With SevenNet-0 (machine-learned potential), we obtain for tetragonal Hf1 Nb1 O6 Sr2 (#87) a V/N of 14 Å³ per atom.
With GGA-PBEsol, we obtain for trigonal ordered Ge0.625Si0.375 (#156) ([11-20] axis strained by -2.4%, remaining dimensions unchanged) a lowest zone-centre optic mode frequency (negative when imaginary) of 50.36 1/cm.